First-principles data

## a-InGaZnO4, O atom (bonded to 2 In, 1 Ga and 1 Zn; 2.98 Å from the defect) at an O vacancy (charge 0; the missing O was bonded to 2 Ga and 1 Zn; nearest metals Ga at 1.6 Å, Zn at 1.6 Å, Ga at 1.7 Å, Zn at 3.1 Å and In at 3.3 Å)
r²SCAN results
remark: such values missed their lab check; a learned potential made the glass
¹⁷O C_Q: 2.19 MHz
electric field gradient asymmetry parameter: 0.50